{"compound": "reaction cyclo[C(CH3)(O)CHCHCHCH]* → (MeCp)* + O* on Ir(111)", "method": "rev-vdW-DF2", "C-O separation at the saddle point for the dissociating bond [Å]": 1.96, "magnitude of the imaginary frequency at the transition state in the rigid-slab approximation [cm^-1]": 316, "Q_ads^TS (Bader, net) [e]": -0.67, "ZPE(TS) − ZPE(reactant state) [eV]": -0.05}
{"compound": "elementary step CHCHO* + * → C₂H₂* + O* on Mo(111)", "method": "rev-vdW-DF2", "C-O separation at the saddle point for the dissociating bond [Å]": 1.93, "magnitude of the imaginary frequency at the transition state in the rigid-slab approximation [cm^-1]": 379, "Q_ads^TS (Bader, net) [e]": -1.82, "ZPE(TS) − ZPE(reactant state) [eV]": -0.12}
{"compound": "O atom transfer from adsorbed HCHO to the Al-terminated Al₃Ta(110) surface, leaving CH₂*", "method": "rev-vdW-DF2", "C-O separation at the saddle point for the dissociating bond [Å]": 1.98, "magnitude of the imaginary frequency at the transition state in the rigid-slab approximation [cm^-1]": 358, "Q_ads^TS (Bader, net) [e]": -1.87, "ZPE(TS) − ZPE(reactant state) [eV]": -0.06}
{"compound": "elementary step CH₃C(CH)NC(CH₃)(O)NC(CH₂)CH₂* + * → CH₃C(CH)NC(CH₃)NC(CH₂)CH₂* + O* on Cu(111)", "method": "rev-vdW-DF2", "C-O separation at the saddle point for the dissociating bond [Å]": 1.77, "magnitude of the imaginary frequency at the transition state in the rigid-slab approximation [cm^-1]": 431, "Q_ads^TS (Bader, net) [e]": -1.80, "ZPE(TS) − ZPE(reactant state) [eV]": -0.02}
{"compound": "elementary step CCO* + * → C2* + O* on Rh(111)", "method": "rev-vdW-DF2", "C-O separation at the saddle point for the dissociating bond [Å]": 1.86, "magnitude of the imaginary frequency at the transition state in the rigid-slab approximation [cm^-1]": 484, "Q_ads^TS (Bader, net) [e]": -1.10, "ZPE(TS) − ZPE(reactant state) [eV]": -0.10}
{"compound": "surface reaction CH₂OH_ads → CH₂_ads + OH_ads at the Al-terminated (001) surface of θ-CuAl₂", "method": "rev-vdW-DF2", "C-O separation at the saddle point for the dissociating bond [Å]": 2.16, "magnitude of the imaginary frequency at the transition state in the rigid-slab approximation [cm^-1]": 276, "Q_ads^TS (Bader, net) [e]": -1.29, "ZPE(TS) − ZPE(reactant state) [eV]": -0.11}
{"compound": "decomposition of adsorbed CHOH to adsorbed CH and OH over the Mo/N-terminated (001) surface of β-Mo₂N", "method": "rev-vdW-DF2", "remark": "the saddle has no imaginary mode on a rigid slab", "C-O separation at the saddle point for the dissociating bond [Å]": 1.57, "Q_ads^TS (Bader, net) [e]": -0.83, "ZPE(TS) − ZPE(reactant state) [eV]": -0.05}
{"compound": "reaction COOH* → CO* + OH* on Mo/Si-terminated tetragonal MoSi2(110)", "method": "rev-vdW-DF2", "C-O separation at the saddle point for the dissociating bond [Å]": 1.47, "magnitude of the imaginary frequency at the transition state in the rigid-slab approximation [cm^-1]": 97, "Q_ads^TS (Bader, net) [e]": -0.62, "ZPE(TS) − ZPE(reactant state) [eV]": -0.08}